DFT results

Task: estimate the PBEsol result for a single Cu adatom at a B-type step on Cu(111) with W in every other edge site (remark: the adatom is partly embedded, or the surface buckles under it; the added element's arrangement is assumed).
Answer: ΔE(terrace → step foot) -1.019 eV

Task: estimate the PBEsol result for a single Ru atom adsorbed at the B step edge (triangular microfacet) of Rh(111) (remark: the adatom is metastable, as it's lower once it enters or rearranges the surface; functionals disagree on its spin).
Answer: ΔE(terrace → step foot) -1.095 eV